When a neutral Zr-site vacancy in hexagonal HfZr$_2$ [P6/mmm, No. 191] (cell size N$_{atoms}$ = 36) is calculated with N12, the density of states N(E) averaged over approximately E$_F$ ± 0.4 eV is 1.105 states/eV per atom.
When a neutral Zr vacancy (site 2 of 3) in Zr3Ta2AlC2 [P3m1] (32-atom cell) is calculated with TM, the density of states N(E) averaged over approximately E$_F$ ± 0.4 eV is 0.714 states/eV per atom.